Simulation summary

Sr5In in Cmcm, No. 63
functional: r²SCAN
volume per atom: 49.0 Å³/atom

1T-IrTe2
functional: r2SCAN+rVV10
minimum anti-site pair energy: 3.27 eV

Ag2HgSiS4 in I-42m, No. 121
functional: HSE06
calculated smallest valence-to-conduction band separation at the same k-point: 1.70 eV
calculated band gap with SOC: 1.53 eV

PbHo2Te4 in Pnma, No. 62
functional: r²SCAN
volume per atom: 34.2 Å³/atom

Zn3WO6 in C2/c
functional: HSE06
calculated band gap Eg: 4.08 eV

KPtGaSe4 in Pnma
functional: r2SCAN+rVV10
formation energy from the elements: -0.71 eV/atom

Sc3HfCN4 in Cmmm, No. 65
functional: r²SCAN
elastic shear modulus: 49 GPa
Young's modulus of elasticity: 134 GPa

SrZn15SnGe15Sb32 in P-4, No. 81
functional: HSEsol
net magnetic moment μ: 0.00 μ_B/atom

MgCdS2 in R-3m, No. 166
functional: r2SCAN+rVV10
Eb (hydrogenic donor): 13.3 meV
hydrogenic donor radius: 27.2 Å
static permittivity εs in the screened Coulomb potential of a point charge: 19.6

Ba4NiO5 in Immm, (001) surface
functional: r²SCAN
adsorption energy E_ads of H at the r2SCAN level: 0.02 eV

La16Ni7CoO32 in P2/m
functional: r2SCAN+U
formation energy from the elements: -3.04 eV/atom

Co3Si4O10(OH)2 in P-1
functional: r2SCAN+U+rVV10
elastic shear modulus: 27 GPa
Young's modulus of elasticity: 71 GPa